Calculations on orthorhombic V2Al5Fe (#65) (at 2.5 gigapascals) with r2SCAN meta-GGA yield a total magnetic moment per atom of 0.6 μ_B/atom.

With optPBE-vdW, we obtain for orthorhombic CoFeBi2O8 (#65) (biaxially strained by +1.5% in the (100) plane) (remark: doubtful: the result may owe much to the strain of another method's geometry) a total magnetic moment per atom of 0.4 μ_B/atom.

With HSE06 hybrid DFT, we obtain for monoclinic VNi2Se6 (#12) (fixed VNi2Te6 cell) (remark: doubtful: the cells may be in different spin or electronic states, so their differences needn't come from the stated change) a total magnetic moment per atom of 0.1 μ_B/atom.

Calculations on KMnBiCl6 (P312) (spins ferromagnetic) with HSE06 hybrid DFT yield a total magnetic moment per atom of 0.6 μ_B/atom.

With optB86b-vdW, we obtain for tetragonal FeN (#139) a total magnetic moment per atom of 0.0 μ_B/atom.

With SOGGA, we obtain for tetragonal W2MnPtNi2 (#99) (biaxially strained by -1.6% in the (100) plane) a total magnetic moment per atom of 0.0 μ_B/atom.

With GGA-PBEsol, we obtain for orthorhombic Pt3Ni3Mg2 (#47) (fixed Pt3Ni3Zn2 cell) a total magnetic moment per atom of 0.2 μ_B/atom.

With MS-B86bl, we obtain for tetragonal Fe2Ni12AlGa (#139) a total magnetic moment per atom of 0.8 μ_B/atom.

With vdW-DF-C09, we obtain for cubic Mg6MnO8 (#225) a total magnetic moment per atom of 0.2 μ_B/atom.

With MS-PBEl, we obtain for cubic Co3As (#223) a total magnetic moment per atom of 1.2 μ_B/atom.

Calculations on trigonal CsCuIrCl6 (#149) with GGA-PBEsol yield a total magnetic moment per atom of 0.1 μ_B/atom.

Calculations on rhombohedral Mn3PO7 (#160) with HSE06 hybrid DFT yield a total magnetic moment per atom of 1.1 μ_B/atom.

Calculations on tetragonal Cs2FeBrF6 (#139) (+1.2% axial strain in the [110] direction) with rMS-RPBEl yield a total magnetic moment per atom of 0.3 μ_B/atom.

With vdW-DF2, we obtain for orthorhombic Fe4Co2PtNi3 (#38) a total magnetic moment per atom of 1.6 μ_B/atom.

Calculations on hexagonal NaPuCO5 (#194) with LDA+U yield a total magnetic moment per atom of 0.4 μ_B/atom.

Calculations on monoclinic Mn7In2O6 (#12) with vdW-DF-C09 yield a total magnetic moment per atom of 1.9 μ_B/atom.

Calculations on TbTe (Fm-3m) (-1% biaxial strain in the (110) plane) with LDA (VWN) yield a total magnetic moment per atom of 2.8 μ_B/atom.

Calculations on orthorhombic RuPd2Pt6 (#71) with GAM (remark: doubtful: the run may have ended in a false, metastable or unconverged electronic or spin state) yield a total magnetic moment per atom of 0.0 μ_B/atom.

With GGA-PBEsol, we obtain for orthorhombic CrFeIr2 (#47) (biaxially strained by +3% in the (001) plane) (remark: doubtful) a total magnetic moment per atom of 0.5 μ_B/atom.

With r2SCAN meta-GGA, we obtain for trigonal KNiAu3C6N6 (#149) a total magnetic moment per atom of 0.1 μ_B/atom.

Calculations on ScRu2Co (P4/mmm) with HSE06 hybrid DFT yield a total magnetic moment per atom of 0.6 μ_B/atom.

With r2SCAN meta-GGA, we obtain for orthorhombic Fe4Co2PdNi3 (#38) a total magnetic moment per atom of 1.8 μ_B/atom.

With PBEsol+U, we obtain for cubic In2MnZnF6 (#225) (uniaxial strain ∥ [110]: -3%, transverse dimensions constant) a total magnetic moment per atom of 0.5 μ_B/atom.

With GGA-PBEsol, we obtain for tetragonal Sr2Rh4NiP3 (#115) (biaxially strained by -1% in the (100) plane) a total magnetic moment per atom of 0.0 μ_B/atom.

Calculations on L10 NiPt (#123) with DFT-LDA yield a total magnetic moment per atom of 0.0 μ_B/atom. Experimentally, NiPt (disordered, Fm-3m) has a saturation moment per atom of 0.25 μB (disordered, vibrating sample magnetometer).

Calculations on CaFeOTe (P21/m) with GGA-PBEsol yield a total magnetic moment per atom of 0.0 μ_B/atom.

With DFT-LDA, we obtain for CaReF6 (R-3) (-0.8% uniaxial strain along [0001]) a total magnetic moment per atom of 0.4 μ_B/atom.

With DFT-LDA, we obtain for rhombohedral Co3Ge2S2 (#166) a total magnetic moment per atom of 0.0 μ_B/atom.

With BEEF-vdW, we obtain for tetragonal Mn3Ni (#115) a total magnetic moment per atom of 0.0 μ_B/atom.

Calculations on hexagonal MnAl2Ga (#194) (90° spin spiral) with GGA-PBEsol yield a total magnetic moment per atom of 0.0 μ_B/atom.

With PBEsol+SOC, we obtain for Fe3Al (Fm-3m) (-2.4% uniaxial strain along [111]) a total magnetic moment per atom of 1.4 μ_B/atom. In experiments on unstrained Fe3Al (Fm-3m), the saturation moment per atom is 1.3 μB.

With PBEsol+SOC, we obtain for monoclinic Ir4Mn (#12) a total magnetic moment per atom of 0.0 μ_B/atom.